First-principles data

Sc₂Pt₁₀SbAs (I4/mmm) was studied in DFT (PBEsol), where its ΔEf equals -0.74 eV per atom.

Within DFT (r2SCAN), Ta4TiRu7 (P3m1) is found to have a ΔEf of -0.17 eV per atom.

ordered InAs₀.₈Sb₀.₂ (Imm2) was studied in optB86b-vdW (remark: doubtful: it includes the strain energy of another functional's geometry), where its ΔEf equals -0.15 eV per atom.

LaIrAuAl5 (Imm2) was studied in DFT (r2SCAN), where its ΔEf equals -0.75 eV per atom.

Y₂Ni₂Al₃Ga (Cm) was studied in r2SCAN+rVV10, where its ΔEf equals -0.69 eV per atom.

ZnCdV2O7 (C2) was studied in SCAN (remark: doubtful: it includes the strain energy of another functional's geometry), where its ΔEf equals -2.20 eV per atom.

Within DFT (PBEsol), ScTiP (P4/nmm) is found to have a ΔEf of -1.23 eV per atom.

TiAl₅ (C2/m) was studied in MACE-MPA-0 (machine-learned potential), where its ΔEf equals -0.18 eV per atom.

Within PET-OMat-S+D3(BJ) (machine-learned potential), Rb₂SnBr₂Cl₄ (I4/mmm) is found to have a ΔEf of -1.71 eV per atom.

Within AM05, Pd₆HfGe₄ (P6̄m2) (remark: doubtful: it includes the strain energy of another functional's geometry) is found to have a ΔEf of -0.58 eV per atom.

Within DFT (r2SCAN), LaPdGa (P6̄m2) is found to have a ΔEf of -0.87 eV per atom.

Pb₃Hg₃SeS₅ (Cm) was studied in DFT (LDA) (remark: doubtful: it includes the strain energy of another functional's geometry), where its ΔEf equals -0.45 eV per atom.

Within r2SCAN+SOC, La2AuGe (P4/mmm) (remark: doubtful: it includes the strain energy of another functional's geometry) is found to have a ΔEf of -0.82 eV per atom.

Within DFT (r2SCAN), MoIr₂Al (P4/mmm) is found to have a ΔEf of -0.68 eV per atom.

Within r2SCAN+D3(BJ), ordered Sb₂S₀.₅Te₂.₅ (Pm) is found to have a ΔEf of -0.14 eV per atom.

TiNbNi (Ima2) was studied in DFT (r2SCAN), where its ΔEf equals -0.24 eV per atom.